Calculated properties

With HSE06 (relaxed in HSE06), we obtain for N on O's site in amorphous Ga-Zn oxide (Ga:Zn = 1:1) (at an O site originally bonded to Ga at 1.84 Å, Ga at 1.89 Å, Zn at 1.91 Å) (remark: a learned potential made the glass; not checked against measurements, and a related check on crystals missed; one site in one model) a correlation energy U including structural relaxation of 0.39 eV. With hybrid DFT (HSE06), we obtain for O_i near the a-Al2O3/a-InGaZnO4 interface (d = 1.5 Å from interface 1 into a-InGaZnO4, bonding: 1 O (q = +2), 1 Al + 1 Ga (q = -2)) (remark: one site in one model; includes a wider rearrangement of the stack; not converged with the cell's size; its depth differs with its charge; this method missed its lab check) a spacing of the (q/q−1) and (q+1/q) charge transition levels, U_eff = ε(q/q−1) − ε(q+1/q), at q = 0 of 0.47 eV. Calculations on amorphous InGaZnO4 (quenching rate = 270 K/ps) with one O atom replaced by N (at an O site with original bond lengths of 1.89, 1.95 and 2.10 Å (Zn–O) and 2.17 Å (In–O)) with HSE06 (relaxed in HSE06) (remark: a learned potential made the glass; not checked against measurements, and a related check on crystals missed; one site in one model) yield a correlation energy U including structural relaxation of -0.46 eV. Calculations on an O vacancy near the interface of SiO2 on Si(110) (3.5 Å into the amorphous SiO2 from interface 1, at a site bonded to 2 Si) with DFT (r2SCAN) (remark: one site in one model; not converged with the cell's size; the same calculation in HSE06 missed its lab check) yield a spacing of the (q/q−1) and (q+1/q) charge transition levels, U_eff = ε(q/q−1) − ε(q+1/q), at q = +1 of -0.95 eV. Calculations on a Ga vacancy near the interface of Al2O3 on GaN(0001) (0.8 Å into the GaN from interface 1 (Ga-face (0001) GaN against Al2O3), site bonded to 3 N + 1 O) with HISS (remark: one site in one model; the defect moves or rebonds away from this site; includes a wider rearrangement of the stack; not converged with the cell's size; the same calculation in HSE06 missed its lab check) yield a spacing of the (q/q−1) and (q+1/q) charge transition levels, U_eff = ε(q/q−1) − ε(q+1/q), at q = +3 of 1.17 eV and a spacing of the (q/q−1) and (q+1/q) charge transition levels, U_eff = ε(q/q−1) − ε(q+1/q), at q = +2 of 0.28 eV. With TASK, we obtain for interstitial H near the interface of Al2O3 on As-terminated In0.5Ga0.5As(001) (d = 1.3 Å into In0.5Ga0.5As from interface #2, lower As-term. In0.5Ga0.5As(001) face/Al2O3, CN = 1 (As) for q = +1, CN = 1 (As) for q = -1) (remark: one site in one model; not converged with the cell's size; a charge may be bound only by the small cell; the same calculation in HSE06 missed its lab check) a spacing of the (q/q−1) and (q+1/q) charge transition levels, U_eff = ε(q/q−1) − ε(q+1/q), at q = 0 of -0.50 eV. Calculations on N on O's site in amorphous In-Ga-Zn oxide (In:Ga:Zn = 10:1:1) (at an O site originally bonded to In at 2.08 Å, Zn at 2.09 Å, In at 2.11 Å, In at 2.52 Å) with HISS (remark: a learned potential made the glass; not checked against measurements, and a related check on crystals missed; a single hole may be bound too weakly; one site in one model; may include the glass's own relaxation) yield a correlation energy U including structural relaxation of -0.28 eV. With hybrid DFT (HSE06), we obtain for interstitial O in amorphous In-Ga oxide (In:Ga = 1:5) (at a site where it rests at charge 0 as a peroxide ion, with O bonded to Ga at 1.97 Å, Ga at 2.01 Å, and O bonded to Ga at 1.95 Å, In at 2.23 Å) (remark: a learned potential made the glass; not checked against measurements, and a related check on crystals missed; a single hole may be bound too weakly; one site in one model) a correlation energy U including structural relaxation of -1.07 eV. With hybrid DFT (HSE06), we obtain for an O vacancy near the interface of SiO2 on Si0.75Ge0.25(001) strained to Si (2.7 Å into the amorphous SiO2 from interface 1, at a site bonded to 2 Si) (remark: one site in one model; not converged with the cell's size; this method missed its lab check) a spacing of the (q/q−1) and (q+1/q) charge transition levels, U_eff = ε(q/q−1) − ε(q+1/q), at q = +1 of -2.31 eV. Calculations on C at an interstitial site near the interface between (11-20)-oriented 4H-SiC and its SiO2 overlayer (0.9 Å into the 4H-SiC from interface 1, bonded to 1 C + 2 Si at charge +2, bonded to 1 C + 3 Si at charge -2) with HISS (remark: one site in one model; a lower state of another sort isn't counted; the defect moves or rebonds away from this site; the same calculation in HSE06 missed its lab check) yield a spacing of the (q/q−1) and (q+1/q) charge transition levels, U_eff = ε(q/q−1) − ε(q+1/q), at q = +1 of 0.94 eV and a spacing of the (q/q−1) and (q+1/q) charge transition levels, U_eff = ε(q/q−1) − ε(q+1/q), at q = 0 of 3.32 eV. With DFT (r2SCAN), we obtain for substitutional N on the O site in amorphous Ga-Zn-O (Ga:Zn = 5:1) (site: O, original bonds: O–Ga 1.79 Å, O–Ga 1.88 Å, O–Ga 1.91 Å) (remark: a learned potential made the glass; not checked against measurements, and a related check on crystals missed; a single hole may be bound too weakly; one site in one model) a correlation energy U including structural relaxation of 0.33 eV. With DD-PBE0, we obtain for O_i in a-In-Ga-Zn-O (In:Ga:Zn = 3:1:1) (site that forms a peroxide in charge state 0, with one O bonded to In at 2.23 and 2.26 Å and the other to In at 2.08 Å and Ga at 2.14 Å) (remark: a learned potential made the glass; not checked against measurements, and a related check on crystals missed; a single hole may be bound too weakly; one site in one model) a correlation energy U including structural relaxation of -1.08 eV. Calculations on O vacancy in the vicinity of the a-InGaZnO4/a-SiO2 interface (within a-SiO2, 4.3 Å beyond interface 2, first shell of 2 Si) with HISS (remark: one site in one model; includes a wider rearrangement of the stack; not converged with the cell's size; the same calculation in HSE06 missed its lab check) yield a spacing of the (q/q−1) and (q+1/q) charge transition levels, U_eff = ε(q/q−1) − ε(q+1/q), at q = +1 of -3.60 eV. Calculations on nitrogen substituting for oxygen in amorphous indium gallium zinc oxide (In:Ga:Zn = 1:1:4) (averaged across sites) with HSE06 (relaxed in HSE06) (remark: a learned potential made the glass; not checked against measurements, and a related check on crystals missed) yield a correlation energy U including structural relaxation of 0.22 eV. With HSE06 (relaxed in HSE06), we obtain for N on O's site in amorphous In-Ga-Zn oxide (In:Ga:Zn = 2:1:1) (at an O site originally bonded to Zn at 1.97 Å, In at 2.16 Å, In at 2.18 Å, In at 2.26 Å) (remark: a learned potential made the glass; not checked against measurements, and a related check on crystals missed; one site in one model) a correlation energy U including structural relaxation of 0.04 eV. Calculations on O_i in a-In-Ga-Zn-O (In:Ga:Zn = 2:1:3) (at a site where it rests at charge 0 as a peroxide ion, with O bonded to Zn at 1.95 Å, Zn at 2.13 Å, In at 2.24 Å, and O bonded to Zn at 2.02 Å, Ga at 2.16 Å, Zn at 2.47 Å) with hybrid DFT (HSE06) (remark: a learned potential made the glass; not checked against measurements, and a related check on crystals missed; a single hole may be bound too weakly; one site in one model; includes a lasting rearrangement of the glass; a lower form of another sort isn't counted) yield a correlation energy U including structural relaxation of -1.31 eV.